Calculated properties

homogeneous gas-phase protolytic reaction between ZrHCl3 and H2 producing ZrH2Cl2 and HCl; ωB97X-D3(BJ); S(products) − S(reactants) at 298 K and 1 bar: 28.4 J/(mol K); ZPE contribution to the enthalpy of reaction: 3.0 kJ/mol
bare Mo(110), C atom (bonded to 3 H and C; one of 8 alike) of intact adsorbed Ta(NtBu)(NEt2)3, coverage 0.65 per nm²; r2SCAN on r2SCAN+rVV10 geometries (remark: the hole is probably overscreened in this small cell; a charge-transfer final state, so the main line may lie higher); final-state Bader charge of C, including the core-hole charge: -1.08 e; gain in QTAIM electron population of the adsorbate due to the core hole (exaggerates the charge transfer): 0.66
silicon, substitutional boron dopant adjacent to a native silicon interstitial (B_Si–Si_i), net spin 0 μB at charge +1 and 1 μB at charge 0; HSE06 (remark: one charge is never the lowest (negative U); from an extrapolated curve; such values missed their lab check); reorganisation energy λ for q = 0, starting at the q = +1 equilibrium geometry: 0.65 eV; Huang–Rhys factor in charge state 0, starting from the geometry of charge state +1: 31
a single Ag adatom on Co(0001) under 3% of biaxial tension; RPBE; nearest-neighbor Co distance at the lowest-energy site: 2.67 Å; elevation above the unadsorbed surface's outermost atom at the energetically lowest site: 2.20 Å; Bader partial charge at the energetically preferred site: -0.04 e; absolute Hirshfeld spin moment of the adatom at its most stable site: 0.00 μB; hcp−fcc hollow-site energy difference: -0.008 eV
transition structure for forming Pt(CH2)(CH3)(CO)2 and CH4 from Pt(CH3)2(CO)2 and CH3 by gas-phase abstraction, doublet path; ωB97X-D3(BJ); imag. freq. (abs. value): 1754 cm^-1; Hirshfeld fragment charge (first reactant): 0.02 e; net unpaired spin population on the atoms from the first reactant: 0.48
vacant O site with 2 N occupying 2 adjacent O sites, near the amorphous SiO2/amorphous InGaZnO4 interface, 6.4 Å into the amorphous InGaZnO4 from interface 1; HSE06 (remark: one site in one model); total spin magnetization in charge state +4: 2 μB; largest atomic Hirshfeld spin population, on N, charge state +4: 1.04 μB
In-Ga-O in the amorphous phase (In:Ga at. ratio 3:1), O atom (neighbours Ga at 1.93 Å (which has 4 O), In at 2.11 Å (5 O), In at 2.21 Å (6 O), In at 2.24 Å (6 O)), defect-free, quenched sample 5; r2SCAN (remark: not checked against measurements; a learned potential made the glass); initial-state contribution to the O 1s binding energy shift from the average over O atoms in the defect-free film: 0.73 eV
(B, Gd) co-doped layered hexagonal AlN with 4.17% B and 4.17% Gd on the cation sites, layers held flat, stress-free, one quasi-random Al44B2Gd2N48 cell; r2SCAN+rVV10; ECN(Al): 4.4; mean bond length of aluminum atoms: 1.938 Å; ECN(B): 3.0; mean bond length of boron atoms: 1.592 Å; ECN(Gd): 4.8; mean bond length of gadolinium atoms: 2.198 Å
initially bare TiN(100), then modified (N replaced by 2 O: 5.6 per nm²), recoil ejection of Ti from the surface, kick along the outward normal to the Ti atom, which has 1 Ti-N and 4 Ti-O bonds to the surface and is outermost, 0.71 nm² cell at 0 K; r2SCAN molecular dynamics (remark: not checked against measurements; the free atom's calculated spin isn't the real one's); threshold recoil energy: 14.4 eV; ratio of threshold recoil energy to frozen-atom removal energy: 0.94
aluminum nitride, germanium dopant on an aluminum site adjacent to a sulfur dopant on a nitrogen site (GeAl–SN), charge +1, spin 1/2, about Cs symmetry, nucleus: N with 3 Al at 1.88 to 1.92 Å and 1 Ge at 1.90 Å, 1.9 Å from the atom with the most spin, mean of 2 alike; HSE06 (remark: this charge is never the stable one); l = 1 component of the spin population in the atom's PAW sphere: 0.077 electrons
In-Ga-O in the amorphous phase (In:Ga at. ratio 1:5), Ga atom (bonded to 4 O; to 5 O without the defect; 2.27 Å from the defect) at an O vacancy (charge +2; the missing O was bonded to 3 Ga; nearest metals Ga at 1.8 Å, Ga at 2.0 Å, Ga at 2.3 Å, Ga at 2.5 Å and Ga at 3.2 Å); LAK on r2SCAN geometries (remark: such values missed their lab check; a learned potential made the glass; includes a lasting rearrangement of the glass); ⁷¹Ga quadrupole coupling constant (C_Q): 12.3 MHz
wet-etch step in which H3PO4 in water breaks the In-N bond of the InN cluster model InCl2(H2O)-NHIn(OH)2(H2O), 3 further explicit waters, etchant at 1 mol/L, a path on which the metal first binds the new group; ωB97M-V/C-PCM//B3LYP-D4 (remark: this method missed its lab check; includes the metal's uptake of water; the metal may hold too few waters; forms with a further bridge, which can be much lower, were left out); ΔGPC relative to isolated reactants (T = 25 °C): -109.0 kJ/mol
amorphous In-Ga-Zn-O (In:Ga:Zn = 1:4:1), O atom (bonded to 3 Ga; 3.13 Å from the defect) at interstitial H (charge -1; as a hydroxyl; nearest metals Zn at 2.7 Å, In at 2.7 Å, In at 3.1 Å, Zn at 3.2 Å and Ga at 3.3 Å); LAK on r2SCAN geometries (remark: such values missed their lab check; a learned potential made the glass; metals trap two of the electrons, and in HSE06 such forms are almost never as stable as charge +1); C_Q (e²qQ/h) of ¹⁷O: 5.16 MHz
hydroxyl-terminated wurtzite ZnO(0001) with bridging OH at a surface density of 5.6 nm⁻², surface O atom (bonded to H and Zn; accepting 2 H bonds from O; 0.6 Å above the adsorbate-free surface's top heavy atom) beside intact adsorbed H2O, coverage 0.92 per nm²; r2SCAN+rVV10 (remark: the slab has an unscreened polarization field; a bond of the surface opens); bonded O–H distance: 0.96 Å; bonded O–Zn distance: 1.95 Å; closest H···acceptor contact distance in hydrogen bonds received from O–H groups: 1.60 Å
zinc-blende Si0.5Ge0.5, niobium dopant on a silicon site (NbSi), an ordered alloy, charge 0, spin 1/2, about D2d symmetry, nucleus: Nb with 4 Ge at 2.54 Å, part of the defect and with the most spin; HSE06 (remark: transition-metal guests' couplings missed their lab check; the orbital term is left out, and may be large); anisotropic hyperfine constant b of ⁹³Nb (A∥ = a + 2b): -69.1 MHz
gaseous H3PO3, name: phosphonic acid; binary-encounter-Bethe (BEB) theory on G0W0 levels//ωB97X-D3(BJ) (remark: this method missed its lab check); peak electron-impact total ionization cross section (TICS): 8.44 Å²
the aqueous cleavage of the Al-O bond of AlCl2(H2O)-OAl(OH)2(H2O) (a cluster model of Al2O3) by water, 3 further explicit waters, in pure water, hydrolysis; PBE0-D3(BJ)/SMD//B3LYP-D4 (remark: this method missed its lab check; the change with temperature is unreliable; the metal has fewer neighbors than in many solids, so may react far more easily than its film; the metal may hold too few waters; ωB97M-V's barriers on metals are below measured ones; forms with a further bridge, which can be much lower, were left out); per-bond log10 TST rate (rate in s⁻¹) in water alone at T = 80 °C: 4.9; per-bond log10 TST rate (rate in s⁻¹) in water alone at T = 160 °C: 6.4
wurtzite GaN (P63mc), As on N's site next to Be on Ga's site, charge 0, spin 1/2, about Cs symmetry, nucleus: N with 1 Be at 1.73 Å and 3 Ga at 1.94 to 1.98 Å, 3.02 Å from the atom with the most spin; DD-PBE0 on HSE06 geometries (remark: the sign means little, as η is near 1); ¹⁴N nuclear quadrupole coupling constant: -0.85 MHz
clean surface of Al2O3 in the amorphous phase, Cl atom (bonded to Zr; 3.9 Å above the adsorbate-free surface's top heavy atom) of intact adsorbed ZrCl4, coverage 0.90 per nm²; PBEsol ΔSCF on r2SCAN+rVV10 geometries (remark: its lab check passed, but had no case like this; one small patch, and a learned potential made the glass; at best metastable, as a reacted form is lower); Cl 2p3/2 binding energy (referenced to the vacuum level of the adsorbate-free surface, calibrated to one measured line): 204.14 eV
4H-SiC (P63mc), Be on Si's site next to N on C's site, 4H polytype, charge 0, spin 1/2, on the hexagonal site of C and the hexagonal site of Si, about Cs symmetry, nucleus: N with 3 Si at 1.85 Å and 1 Be at 1.89 Å, part of the defect, 3.25 Å from the atom with the most spin; r2SCAN on HSE06 geometries; ¹⁴N nuclear quadrupole coupling constant: -1.19 MHz; Voronoi atomic spin population ρ: 0.009 electrons
zirconium diboride (P6/mmm, no. 191), F trapped at a vacancy of B; r2SCAN+rVV10 on rescaled r2SCAN geometries (remark: not checked against measurements); common logarithm of the vacancy content per matrix atom that puts half of the F in F–vacancy complexes at 100 °C: -46.0; common logarithm of the vacancy content per matrix atom that puts half of the F in F–vacancy complexes at 400 °C: -25.7; common logarithm of the vacancy content per matrix atom that puts half of the F in F–vacancy complexes at 800 °C: -16.4
single Nb atom on freestanding monolayer 1H-WS2 with one W and its six coordinating S atoms removed, where it lands, in a periodic sheet of 74 atoms; HSE06+rVV10 on r2SCAN+rVV10 geometries; HOMO energy relative to the vacuum level on the atom's side: -5.99 eV; lowest unoccupied molecular orbital (LUMO) energy with respect to the vacuum on the atom's side of the sheet: -5.12 eV
ZrSi2 (Cmcm), Ca migration by the vacancy mechanism, on Si's site, paired with a vacancy of Si, axes c < a < b, rich limits set by the pure elements or spontaneous vacancies, ignoring other compounds; RPBE on r2SCAN geometries (remark: the same calculation in r2SCAN missed its lab check; diffusion in real samples may be far faster); Zr-rich activation energy for diffusion via equilibrium vacancies: 0.69 eV; Si-rich activation energy for diffusion via equilibrium vacancies: 1.51 eV
monoclinic zirconia (P21/c, no. 14), hafnium dopant on a zirconium site adjacent to a tantalum dopant on a zirconium site (HfZr–TaZr), charge 0, spin 1/2, about C1 symmetry, nucleus: O with 3 Zr at 2.17 to 2.25 Å and 1 Ta at 2.23 Å, 2.23 Å from the atom with the most spin; DD-PBE0 on HSE06 geometries; Fermi contact hyperfine coupling a_iso of ¹⁷O: 2.40 MHz; ¹⁷O anisotropic HFCC A_aniso (A∥ = A_iso + 2A_aniso): -1.63 MHz; nuclear quadrupole coupling constant of ¹⁷O: -1.43 MHz; Voronoi atomic spin population ρ: 0.026 electrons